Computed values

Task: estimate the r2SCAN result for an interstitial magnesium atom in bixbyite indium(III) oxide (charge state +2).
Answer: magnesium–indium separation for the 2nd through 4th closest neighboring indium atoms 2.66 Å and k_stretch(Mg–In) for the 2nd–4th closest In atoms to Mg 5.7 eV/Å²